Simulation summary

HF-mediated Ge–O cleavage of Ge(OH)3-OSiH3 in water (cluster model for the oxide of SiGe), no further explicit waters, etchant at 1 mol/L, associative path; ωB97M-V/C-PCM//B3LYP-D4 (remark: this method missed its lab check); ΔG of the product complex vs. separated reactants (25 °C): 7.1 kJ mol⁻¹
gas-phase dissociative ionization e⁻ + W(CO)4(NCMe) → W(CO)3(NCMe)⁺ + CO + 2 e⁻, NCMe: acetonitrile; PBE0-D3(BJ)//ωB97X-D3(BJ) (remark: not checked against measurements); reaction threshold energy from thermochemistry at 0 K: 8.99 eV
monoclinic O2Zr [P2_1/c], substitutional silicon impurity at the zirconium site complexed with a substitutional scandium impurity at the zirconium site (Si_Zr–Sc_Zr), in its lowest form at each charge; HSE06 hybrid DFT (remark: not checked against measurements); relaxation volume ΔV_rel of the -1 charge state, Fermi energy at the valence band edge: 1.1 Å3; relaxation volume for q = -1, E_F at the CBM: 1.7 Å3; ∂E^f/∂ε_biax, (001) plane, tensile ε > 0, q = -1, E_F = VBM: 103 meV/%; formation energy change per unit tensile strain under [100] uniaxial stress, q = -1, E_F at the valence band maximum: -3 meV/%
B4 OZn, substitutional gallium impurity at the zinc site complexed with a substitutional copper impurity at the zinc site (Ga_Zn–Cu_Zn), charge 0; r2SCAN meta-GGA (remark: such values missed their lab check); O 1s initial-state CLS (binding-energy scale, perfect-crystal reference) of one atom at a distance of 1.2 Å from the defect centre: 0.02 eV; O 1s initial-state CLS (binding-energy scale, perfect-crystal reference) of one atom at a distance of 2.4 Å from the defect centre: -0.15 eV; initial-state ΔE_B(O 1s), defective minus perfect crystal, for a single atom 2.5 Å from the defect centre (lower signed value of 2 site types there): -0.50 eV; initial-state chemical shift of the oxygen 1s binding energy, referenced to the perfect lattice, for the atom with the higher value of 2 distinct kinds lying 2.5 Å from the centre of the defect: 0.58 eV; O 1s initial-state CLS (binding-energy scale, perfect-crystal reference) of one atom at a distance of 2.7 Å from the defect centre: 0.56 eV; O 1s initial-state CLS (binding-energy scale, perfect-crystal reference) of one atom at a distance of 3.4 Å from the defect centre: -0.20 eV
α-Al2O3 [R-3c], Au on Al's site, charge -1, spin 1/2, about C1 symmetry, nucleus: O with 3 Al at 1.78 to 1.90 Å and 1 Au at 2.42 Å, 2.42 Å from the atom with the most spin; PBEsol on HSE06 geometries; ¹⁷O hyperfine coupling (A_xx + A_yy + A_zz)/3: 4.33 MHz; uniaxial hyperfine constant b of the oxygen-17 nucleus (A∥ = a + 2b): 0.29 MHz; electric quadrupole interaction constant eQV_zz/h of O-17: 2.98 MHz; Voronoi atomic spin population ρ: -0.006 electrons
zincblende CdTe, substitutional tungsten impurity at the cadmium site (W_Cd); DD-RSH-CAM; shortest W–Te bond length, q = +2: 2.62 Å; magnitude of the W displacement from its lattice site for defect charge +2: 0.06 Å; shortest W–Te bond length, q = +1: 2.69 Å; magnitude of the W displacement from its lattice site for defect charge +1: 0.10 Å
a-Ga-Zn-O (cation ratio Ga:Zn = 5:1), Ga atom (bonded to 4 O; to 5 O without the defect; 2.25 Å from the defect) at an O vacancy (charge 0; the missing O was bonded to 3 Ga; nearest metals Ga at 1.6 Å, Ga at 1.7 Å, Ga at 2.3 Å, Ga at 3.2 Å and Ga at 3.3 Å); r2SCAN meta-GGA (remark: not checked against measurements; a learned potential made the glass; includes a lasting rearrangement of the glass; with the core hole its sign may differ); initial-state chemical shift of the Ga 1s binding energy from its mean in the defect-free film: 0.36 eV; initial-state Ga 1s core-level binding energy shift relative to the same atom in the defect-free structure: -0.03 eV
amorphous multicomponent oxide with In, Ga and Zn cations in a mole ratio of 4:2:3, nearest metal to an H on metal at an O vacancy holding one H (charge -1; with two electrons trapped on metals); r2SCAN ΔSCF (remark: not checked against measurements; a learned potential made the glass; without the cell's charged background, about 0.2 eV higher per unit of positive charge; most sites may ionize in a larger cell; some sites include a lasting rearrangement of the glass; most sites are probably less stable than at charge +1); ΔE_B(In 3d) relative to the In average in the defect-free film (mean of 6 sites where the atom is In): 0.13 eV; ΔE_B(In 3d) relative to the In average in the defect-free film (minimum of 6 In sites): -0.28 eV; highest indium 3d binding-energy shift among the 6 sites occupied by indium, with that element's mean in the defect-free film taken as zero: 0.53 eV
clean m-HfO2(-111), surface Hf atom (bonded to 6 O, and to O of the adsorbate; 0.8 Å below the adsorbate-free surface's top heavy atom) beside intact adsorbed Si(OEt)4, coverage 0.76 per nm²; HSE06 ΔSCF on r2SCAN+rVV10 geometries (remark: its lab check passed, but had no case like this; its calibration, in a metal, may not carry over; less sure for a transition metal in a compound); Hf 4f7/2 BE (vs. E_vac of the adsorbate-free surface, one-point calibration to experiment): 21.40 eV
amorphous Ga-Zn oxide (Ga:Zn = 1:5), O atom (neighbours Ga at 1.89 Å (which has 4 O), Zn at 1.92 Å (3 O), Zn at 2.06 Å (4 O), Zn at 2.29 Å (4 O); 2.72 Å from the defect) at an O vacancy (charge +2; the missing O was bonded to 1 Ga and 3 Zn; nearest metals Zn at 2.0 Å, Zn at 2.4 Å, Zn at 2.6 Å, Ga at 2.6 Å and Zn at 3.0 Å); r2SCAN with half a core hole (remark: such values missed their lab check; a learned potential made the glass); O K-edge absorption onset shift relative to the same atom without the defect: -0.45 eV; ΔE_centroid (O K-edge XAS, relative to the same atom without the defect): -0.25 eV
silicon (100) surface in the 2×1 reconstruction with one hydrogen atom at each end of every dimer, etch step (*Si)2(*SiH)SiH + HCl(g) → (*Si)2SiHCl + *SiH2 (HCl breaking the Si-Si dimer bond; doped with P; P in place of a subsurface Si, two bonds from the site), 1.18 nm² cell; rev-vdW-DF2//r2SCAN+rVV10 (remark: r2SCAN+rVV10 missed its lab check on barriers; a state is metallic, and so sensitive to the k-mesh; for very heavy doping, and the dopant's effect is uncertain by about 0.1 eV); E_act (adsorbed reactants → TS): 1.19 eV; E_a,overall (largest value of later-state energy minus earlier-state energy): 1.19 eV
carbon dangling bond (three silicon neighbors) with added bromine near the interface between SiO2 and the polar faces of 4H-SiC, 0.9 Å into the 4H-SiC from interface 2, the C face, (000-1), of 4H-SiC against SiO2; HSE06 hybrid DFT (remark: one site in one model; its depth differs with its charge); spin-only total magnetic moment of the supercell, charge state +1: 1 Bohr magnetons; nearest-neighbor distance of the Br atom, to C, charge state +1: 1.913 Å; partial charge of the bromine atom from intrinsic atomic orbitals, charge state +1: 0.26 e; Hirshfeld spin population of the most spin-polarized atom, O, charge state +1: 0.17 Bohr magnetons
amorphous In-Ga oxide (In:Ga = 1:5), Ga atom (neighbours O at 1.83, 1.86, 1.91 and 1.93 Å; nearest metal Ga at 2.72 Å; 2.26 Å from the defect) at an O vacancy (charge +2; the missing O was bonded to 3 Ga; nearest metals Ga at 1.8 Å, Ga at 2.3 Å, Ga at 2.4 Å, Ga at 2.5 Å and In at 3.5 Å); HSE06 on r2SCAN geometries (remark: such values missed their lab check; a learned potential made the glass); gallium-71 quadrupolar coupling C_Q: 33.7 MHz; EFG asymmetry parameter η: 0.39
oxidation of the In–P bond in the InP cluster model InCl2(H2O)-PH2 by Br2 in aqueous solution, 3 further explicit waters, etchant at 1 mol/L, multistep oxidation; ωB97M-V/SMD//B3LYP-D4 (remark: this method missed its lab check; includes the metal's uptake of water; the metal may hold too few waters); Gibbs free energy of association of the separated reactants into the reactant complex at 25 °C: 11.5 kJ mol⁻¹
free-standing Hf0.5Zr0.5O2 slab (parent phase: polar orthorhombic Pca21, orientation: (111), cation layers: 6), polar axis c, Hf and Zr in alternate planes, with 1 × (OH⁻ added on the positive face and H⁺ added on the negative face), doped with 2 N for O and 1 O vacancy per 45 Å² cell, dopants in the outermost cation layer at the polarization's positive face; r2SCAN+rVV10 (remark: not checked against measurements; includes a lasting rearrangement of the host); nearest oxygen vacancy–nitrogen distance: 4.08 Å; minimum distance between nitrogen atoms: 2.80 Å; shortest distance from O vacancy to N: 3.19 Å; change in bond vectors far from the dopant atoms (mean): 0.00 Å
α-quartz O2Si [P3_221], hydrogen interstitial complexed with an oxygen-site vacancy (H_i–V_O), net spin 0 μB at charge +1 and 1 μB at charge 0; DD-r2SCAN (remark: one charge is never the lowest (negative U); such values missed their lab check); relaxation energy in charge state +1, from the equilibrium geometry of charge state 0: 3.14 eV
gaseous TiBrI3; ωB97X-D3(BJ); electric dipole moment: 0.37 D
reaction Co(EtCp)* → Co* + (EtCp)* on Co/Si-terminated CoSi2(110); RPBE//rev-vdW-DF2 (remark: this method puts whole depositions too far uphill); ΔE of reaction with adsorbates at infinite separation: -0.07 eV
Ru [P63/mmc], Ti-H pair (Ti on Ru's site and interstitial H), 96-site supercell; r2SCAN meta-GGA; pair separation r(Ti–H) for the most stable structure identified: 1.98 Å
Si–N bond cleavage in Si(NHSiH3)(OH)2-NHSiH3 (a silicon nitride cluster model) by HF2⁻ with NH4⁺ in aqueous solution, 3 further explicit waters, etchant at 1 mol/L, its parts already together, associative path; ωB97M-V/C-PCM//B3LYP-D4 (remark: this method missed its lab check); Gibbs free energy of association of the separated reactants into the reactant complex at 25 °C: 18.0 kJ mol⁻¹; ΔG‡(TS1) vs. separated reactants (Si–F formation, 25 °C): 56.2 kJ mol⁻¹; Gibbs free energy of the first intermediate (adduct) relative to the separated reactants at 25 °C: 36.9 kJ mol⁻¹; free energy of the hydrogen-transfer transition state TS2 with respect to the isolated reactants at 25 °C: 56.3 kJ mol⁻¹; ΔG of the second intermediate vs. separated reactants (adduct, 25 °C): 6.0 kJ mol⁻¹; relative Gibbs energy of TS3 (Si-N scission, 25 °C, separated reactants = 0): 10.0 kJ mol⁻¹
clean AlAs(001)-c(4×4)β, reaction AsH2C(CH3)3(g) → AsHC(CH3)3* + H* (dissociative adsorption) at the two atoms of one dimer (bare As and bare As), the dimer is the middle one of its block, 1.28 nm² cell; r2SCAN+rVV10 (remark: other bonds change too); zero-point vibrational contribution to the energy of reaction, with the separated reactants as the zero of energy and the product as the final state: -0.01 eV
a-In2O3, O atom (neighbours In at 2.06 Å (which has 5 O), In at 2.12 Å (6 O), In at 2.15 Å (6 O); 3.86 Å from the defect) at an O vacancy (charge +2; the missing O was bonded to 4 In; nearest metals In at 2.1 Å, In at 2.1 Å, In at 2.6 Å, In at 3.0 Å and In at 3.5 Å); LAK with a full core hole on r2SCAN geometries (remark: such values missed their lab check; a learned potential made the glass); O K-edge absorption onset shift relative to the same atom without the defect: -0.18 eV; ΔE_centroid (O K-edge XAS, relative to the same atom without the defect): 0.27 eV
Si2N2O [Cmc21], Bi on Si's site, net spin 1 μB at charge -2 and 0 μB at charge -3, in a metastable form at charge -2; DD-r2SCAN (remark: it has rearranged away from the named sites; one charge is never the lowest (negative U); the same atoms are lower as another defect; one vibration describes it poorly; such values missed their lab check); Huang–Rhys factor on the q = -2 potential energy surface, starting from the q = -3 structure: 73; ħΩ (charge -2, -2/-3 configuration coordinate): 15 meV; Huang–Rhys factor on the q = -3 potential energy surface, starting from the q = -2 structure: 76; ħΩ (charge -3, -2/-3 configuration coordinate): 21 meV; FWHM at 0 K of the luminescence from hole capture by a centre of charge -3: 0.44 eV
cubic O3Y2, oxygen self-interstitial complexed with a substitutional hafnium impurity at the yttrium site (O_i–Hf_Y), charge -1, C1 symmetry, local vibrational mode: the highest of 3, mainly a stretch of Hf-O; r2SCAN meta-GGA (remark: its lab check passed, but had no case like this); wave number within the harmonic approximation: 685 1/cm; harmonic vibrational frequency with ¹⁸O substituted for ¹⁶O at the defect O atom: 672 1/cm
β-Si3N4(0001) with 6.0 NH2 and 6.0 NH per nm², Si atom (in a molecule with no bond to the surface; bonded to 3 O and C) of intact adsorbed SiPh(OMe)3, coverage 0.67 per nm²; HSE06 ΔSCF on r2SCAN+rVV10 geometries (remark: its lab check passed, but had no case like this); Si 2p3/2 BE (vs. E_vac of the adsorbate-free surface, one-point calibration to experiment): 106.64 eV; Si 2p3/2 core-level shift with respect to the substrate line: 1.96 eV
amorphous multicomponent oxide with In, Ga and Zn cations in a mole ratio of 4:1:1, O atom (bonded to 4 In at 2.16 to 2.24 Å), defect-free, quenched sample 7; r2SCAN meta-GGA (remark: such values missed their lab check; a learned potential made the glass; the sign means little, as η is near 1); C_Q(¹⁷O): 1.60 MHz; EFG asymmetry parameter η: 0.91
CH2 adsorbed on the Rh(111) surface with 1.9 preadsorbed EtCp ligands per nm², 1.57 nm² cell; RPBE//rev-vdW-DF2 (remark: the same calculation in rev-vdW-DF2 missed its lab check on clean surfaces; the clean surface's cell may differ in width); E_ads − E_ads(clean surface), positive if weaker: -0.13 eV
gaseous Si(CF3)Cl, name: chloro(trifluoromethyl)silicon; G0W0@ωB97X-D3(BJ)//ωB97X-D3(BJ) (remark: not checked against measurements); vertical ionization energy from occupied level 11 (counted from the HOMO, degenerate levels as one): 23.4 eV; vertical ionization energy from occupied level 12 (counted from the HOMO, degenerate levels as one): 26.1 eV; vertical ionization energy from occupied level 13 (counted from the HOMO, degenerate levels as one): 38.0 eV; vertical ionization energy from occupied level 14 (counted from the HOMO, degenerate levels as one): 40.5 eV
polar orthorhombic (Pca21) HfO2 with Eu on 6.25% of the cation sites and compensating vacancies on 1.56% of the O sites, stress-free, one quasi-random Hf30Eu2O63 cell, uniform polarization reversal with the polar and spacer layers swapping roles; r2SCAN+rVV10 (remark: another path to the same state is lower; 4f levels left out); volume per cation site at the transition state: 35.57 Å3; computed E_g (at the transition state): 3.96 eV
N segregated at the Σ5 (210)[001] symmetric tilt grain boundary in fcc Au, most stable site, one solute atom per 0.76 nm²; r2SCAN meta-GGA; d_min(N-Au) at the N solute: 2.07 Å; net atomic charge of the N solute (Bader): -0.77 e; atomic volume of the N solute (Voronoi): 13.7 Å3
a-Ga-Zn-O (cation ratio Ga:Zn = 1:2), Zn atom (bonded to 4 O; 3.50 Å from the defect) at interstitial H (charge -1; as H on metal; nearest metals Zn at 1.6 Å, Zn at 1.7 Å, Zn at 2.0 Å, Zn at 2.7 Å and Zn at 3.4 Å); LAK on r2SCAN geometries (remark: such values missed their lab check; a learned potential made the glass; usually not the lowest form at this charge; the sign means little, as η is near 1); C_Q(⁶⁷Zn): -31.6 MHz
NbAs [I41md], free-standing 0.68 nm thick (112) film, 6 atomic layers, unlike faces with the top one Nb-terminated, with 3.2 F atoms/nm² adsorbed in an ordered layer on the top face; PBEsol on rescaled r2SCAN geometries (remark: this method missed its lab check on elements' work functions); average work function of the top and bottom surfaces: 4.48 eV